compound & symmetry & theory & DOS(E$_F$) [per eV per atom] \\
\hline
Y$_5$Mg$_4$Zr & P4/mmm & r²SCAN & 0.79 \\